First-principles data

am-HfO2 with a surface F concentration of 6.7 at./nm², C atom (bonded to 3 H and N; one of 8 alike) of intact adsorbed Hf(NMe2)4, coverage 0.84 per nm² | HSE06 ΔSCF on r2SCAN+rVV10 geometries (remark: not checked against measurements; one small patch, and a learned potential made the glass; the surface is metastable, as it has a lower form) | carbon 1s core-electron binding-energy shift relative to C bonded to 3 H and N in gaseous Hf(NMe2)4, averaged over 8 such atoms: 0.65 eV